Simulation summary

With DFT (PBEsol), we obtain for CsCl-type AlPd a DOS near E_F (about ±0.4 eV) of 0.321 states/eV per atom, a Hill shear modulus of 55.38 GPa, a VRH Young's modulus of 149.9 GPa, an elastic constant C11 of 206.8 GPa, an elastic constant C12 of 152.8 GPa and an elastic constant C44 of 89.18 GPa.

With DFT (PBEsol), we obtain for Zn2NaCsP2 [P4mm, No. 99] a ΔE_f of -0.4 eV atom⁻¹.

With AM05, we obtain for Al3FeLa [Pm-3m, No. 221] a DOS near E_F (about ±0.4 eV) of 0.377 states/eV per atom.

Calculations on Y2ZnMg [P4/mmm] with WC yield a DOS near E_F (about ±0.4 eV) of 0.966 states/eV per atom.